PtNi3Al4 (Im-3m)
functional: r2SCAN meta-GGA
electronic DOS in a window of about ±0.2 eV centered on the Fermi energy: 0.386 states/eV per atom
Hill-averaged shear modulus GH: 67.94 GPa
Young's modulus (Voigt–Reuss–Hill average): 181.3 GPa
elastic stiffness coefficient c11: 219.0 GPa
elastic stiffness coefficient c12: 164.3 GPa
elastic stiffness coefficient c44: 122.8 GPa